Calculated properties

monoclinic BiSr2SbO6 (P2_1/c) by HSE06 -> ΔHf -2.04 eV atom⁻¹
monoclinic LaAsO (P2_1/m) by r2SCAN+rVV10 -> ΔHf -2.55 eV atom⁻¹
tetragonal lanthanum aluminum germanide (I4_1md) by r2SCAN -> ΔHf -0.81 eV atom⁻¹
monoclinic YBr4O3Cl (Pc) by r2SCAN+rVV10 -> ΔHf -0.92 eV atom⁻¹
NaTe3 (P4/nmm) by r2SCAN+rVV10 -> ΔHf -0.39 eV atom⁻¹ [experimental value: NaTe3 (P-3c1): formation enthalpy -210.6 kJ/mol]
rhombohedral PaThC2 (R-3m) by r2SCAN -> ΔHf -0.51 eV atom⁻¹
hexagonal BeKAs (P6_3/mmc) by r2SCAN+rVV10 -> ΔHf -0.54 eV atom⁻¹
orthorhombic Co2FeCrB2 (Fmm2) by PBE -> ΔHf -0.27 eV atom⁻¹